Na14MnNiO9 [P3] / PBE+U / maximum site-projected spin moment 4.510 μB
cubic perovskite lead metastannate [Pm-3m, cubic] / PBEsol / electron effective mass 0.24 m_0